First-principles data

formula, symmetry, case, theory, remark, result
CoInSn, "P4/mbm, tetragonal", 1:1 superlattice, LDA, -, mean density of states in a window of roughly ±0.4 eV centred on EF 0.745 states/eV per atom
CoFeRu4Sc6, "P4/mmm, tetragonal", 1:1 superlattice, r²SCAN, -, net spin moment 0.2 Bohr magnetons per atom
Nb2NiPtGe2, P21/c, 2 + 2 superlattice, PBEsol, -, mean density of states in a window of roughly ±0.4 eV centred on EF 0.590 states/eV per atom
AgLi4, "I4/m, tetragonal", -, HSE06, doubtful: it includes the strain energy of another functional's geometry, enthalpy of formation -0.1 eV/atom